Simulation summary

Calculations on a substrate-free Hf0.5Zr0.5O2 film 3 cation layers thick, cut parallel to the (111) plane of the monoclinic P21/c crystal (interleaved Hf and Zr atomic planes, adsorbate-free) with r2SCAN+rVV10 (remark: not checked against measurements) yield an average surface M–O_2c bond length of 2.00 Å, a ⟨q_Bader⟩ of surface O_2c of -1.26 e, an average surface M–O_3c bond length of 2.15 Å, a ⟨q_Bader⟩ of surface O_3c of -1.33 e, an average surface M–O_4c bond length of 2.21 Å and a ⟨q_Bader⟩ of surface O_4c of -1.35 e.